formula & symmetry & case & theory & hole deformation potential [eV] \\
\hline
Ba3Bi4 & P213 & temperature: 300, bands: hse06, carriers: holes, doping: 19 & strained cells' levels (r²SCAN, without spin-orbit coupling) & 1.0 \\
Zn2AuGaTe4 & I-42m & temperature: 600, bands: hse06, carriers: holes, doping: 19 & strained cells' levels (r²SCAN, without spin-orbit coupling) & 2.2 \\
ordered RuGe0.5Si0.5 & P21 & temperature: 600, bands: hse06, carriers: holes, doping: 19 & strained cells' levels (r²SCAN, without spin-orbit coupling) & 1.5 \\
Ag2ZnIn2S5 & Cm & - & strained cells' levels (r²SCAN, without spin-orbit coupling) & 2.4 \\